Computed values

- BiMnO(AsO4) (space group C2/c, No. 15): r2SCAN+U current spin polarization along the optimal direction 0.0 %, maximum altermagnetic splitting ΔE_max 0.00 eV, average altermagnetic spin splitting 0.000 eV, energy of the lowest non-altermagnetic order relative to the lowest altermagnetic order -3.5 meV per magnetic atom
- LiNiFeO3 (space group C2/m, No. 12): r2SCAN+U formation enthalpy -1.68 eV atom⁻¹
- Y2Os3Pt (space group P6_3/mmc, No. 194), non-spin-polarized: PBE crystallographic density D_x 14.25 g/cm³, cohesive energy E_c 7.00 eV atom⁻¹, electronic density of states at the Fermi level N(E_F) 0.63 per eV per atom
- NiSeS (space group P2_13, No. 198): r2SCAN cell volume per atom 16.8 Å³/atom
- LiYSe2 (space group P6_3mc, No. 186): r2SCAN+rVV10 crystallographic density D_x 4.21 g/cm³, cohesive energy E_c 4.77 eV atom⁻¹
- Ba2AuI4Br (space group C2/m, No. 12): HSE06 calculated energy band gap 4.29 eV
- TiAs2SeS4 (space group C2): vdW-DF-cx cell volume per atom 21.7 Å³/atom
- double perovskite Cs2AgInBr6 (space group Fm-3m, No. 225): the Wannier-Mott model (on r2SCAN's masses and permittivity) calculated exciton binding energy E_b accounted for in the optical band gap 0.12 eV
- SrNi5 (space group P6/mmm, No. 191): r2SCAN, from the Fermi surface ⟨ω_p⟩ 4.13 eV
- RbBa2Nb3O10 (space group P1, No. 1): r2SCAN high-frequency dielectric constant ε_∞ (r2SCAN) 4.68
- CsSrBi (space group P4/nmm, No. 129): HSE06 with spin-orbit coupling calculated energy band gap 1.01 eV
- K4Li2HgS4 (space group C2/m): r2SCAN+rVV10 calculated energy band gap 2.35 eV